First-principles data

ordered Sn₀.₂₅Si₀.₇₅O₂ (Pmmm) (in the unit cell of GeSi₃O₈) was studied in MS-B86bl, where its theoretical smallest valence-to-conduction band gap at the same k-point equals 4.528 eV.
Within DFT (PBEsol), CaPdAlSi2 (I-4m2) is found to have a resistivity–mean free path product in the basal plane of 18.16 10⁻¹⁶ Ω m², a (ρλ)_c of 23.68 10⁻¹⁶ Ω m², a Hill-averaged Poisson ratio of 0.269, a longitudinal wave speed cL in a polycrystal of 6.320 km/s, a polycrystalline transverse sound velocity of 3.555 km/s and a Debye temperature ΘD from the average sound velocity of 456.1 K.
Within r2SCAN meta-GGA, AlBGaP₃ (Imm2) is found to have a lowest zone-centre optic mode frequency (negative when imaginary) of 118.0 1/cm.
Within r2SCAN+D3(BJ), CsNaO₄Os (I-4) is found to have a formation enthalpy of -1.5 eV atom⁻¹.